According to r²SCAN+U, Ti$_{2}$TcO$_{6}$ (P2$_{1}$/c) has a compression modulus of 233 GPa. According to r²SCAN+rVV10, TeClF3 (P41) has a heat of formation of -1.9 eV/atom. At the r²SCAN+rVV10 level, Cu$_{2}$AsF (Cmcm) shows a net magnetization of 0.0 Bohr magnetons per atom. According to r²SCAN+rVV10, Zn$_{2}$InCrS$_{5}$ (I4$_{1}$22) has a max. atomic moment of 2.74 μB, a magnetisation μ$_{0M}$ of 0.00 T and an energy by which FM order is favored over the best competing order of -9 meV per magnetic atom. At the r²SCAN+U level, SrFe$_{2}$O$_{4}$ (P2$_{1}$) shows a calculated direct gap E$_{g}$^dir of 3.51 eV. At the r²SCAN+U level, Sr$_{2}$MoO$_{4}$ (I4/mmm) shows a D$_{calc}$ of 5.54 g/cc and a formation energy ΔE$_{cp}$ relative to the most competing phases of -1 meV/atom. At the r²SCAN level, Sc$_{2}$HfSi (P4$_{2}$/n) shows a heat of formation of -0.5 eV/atom. According to r²SCAN+U, ZnNi$_{2}$ZrO$_{5}$ (Pmma) has an atomic volume of 11 Å³ per atom. At the r²SCAN+DMFT at 600 K with a fixed double counting, paramagnetic level, NiMo3Te3 (C2/m) (double counting: fixed, bands: r2scan, kelvin: 600) shows a charge gap of the paramagnetic DMFT solution of 0.0 eV, a maximum persistent local magnetic moment along one axis in the paramagnetic state (DMFT) of 0.84 μB and a highest DMFT-calculated instantaneous local moment along the quantization axis of 1.71 μB. According to G₀W₀@r²SCAN, before the exciton, Li$_{3}$PO$_{4}$ (I$\bar{4}$2m) has a calculated fundamental gap from G0W0 without electron–hole interaction of 9.83 eV. At the r²SCAN level, Mn3Ru4Ir9 (R-3m) shows an energy lowering from the most stable collinear to a spiral spin structure of 0.0 meV per magnetic atom, a turn angle per unit length of the magnetic spiral of 0 ° per nm and a deviation from collinearity of the nearest mutually rotated spins in the spin spiral of 0.00 degrees. At the HSE level, Cs$_{10}$Ge$_{4}$MoS$_{16}$ (Cm) shows a calculated E$_{gap}$ of 2.4 eV.